Calculated properties

According to PBEsol ΔSCF on HSE06 geometries, a Si atom (bonded to 3 O at 1.61 to 1.64 Å and 1 Si at 2.41 Å; 1.2 Å from the defect's centre; 3.3 Å into the amorphous SiO2 from the interface) at an O vacancy (charge 0; 2.7 Å into the amorphous SiO2 from the interface) in a stack of SiO2 on Si0.5Ge0.5(001) strained to Si (remark: atoms' shifts narrowly missed their lab check; one small model of the interface; the alloy is an ordered stand-in; the frozen core made Si's shifts 12% too large in test molecules; includes this model's interface dipole) has a Si 2p binding energy shift referenced to the average in the interior of defect-free Si₀.₅Ge₀.₅ of 2.88 eV, a silicon 2p chemical shift excluding final-state screening, referred to the average photoemission line inside the Si₀.₅Ge₀.₅ without the defect of 1.10 eV and a Si 2p final-state shift vs. the average peak position in the interior of the pristine Si₀.₅Ge₀.₅ of 1.78 eV.
According to r²SCAN ΔSCF on HSE06 geometries, a Si atom (bonded to 3 Si at 2.35 to 2.41 Å and 1 Ge at 2.58 Å; 3.6 Å from the defect's centre; 7.7 Å into the Si0.75Ge0.25 from the interface) at a Ge vacancy (charge 0; 7.7 Å into the Si0.75Ge0.25 from the interface) in a stack of SiO₂-capped Si₀.₇₅Ge₀.₂₅(001) pseudomorphically strained to silicon (remark: atoms' shifts narrowly missed their lab check; one small model of the interface; the alloy is an ordered stand-in; the frozen core made Si's shifts 12% too large in test molecules) has a Si 2p binding energy shift referenced to the average in the interior of defect-free Si₀.₇₅Ge₀.₂₅ of 0.04 eV.
At the PBEsol ΔSCF on r²SCAN geometries level, a defect pair of a lithium substitutional on aluminum and a silicon substitutional on aluminum in wurtzite AlN in P6₃mc (charge -1, atom: Si with 4 N at 1.70 to 1.80 Å, part of the defect) (remark: such values missed their lab check; the frozen core may make Si's shifts 10 to 20% too large) shows a Si 2p binding energy minus that of silicon substituting for aluminum in charge state +1 of -1.19 eV.
At the HSE06 ΔSCF on r²SCAN geometries level, Si on Hf's site next to Si on Hf's site in HfSiO4 in I41/amd (charge -2, atom: Si with 3 O at 1.70 to 1.77 Å and 1 Si at 2.36 Å, part of the defect) (remark: such values missed their lab check; the frozen core may make Si's shifts 10 to 20% too large) shows a ΔEB(Si 2p) relative to the perfect crystal of -0.50 eV.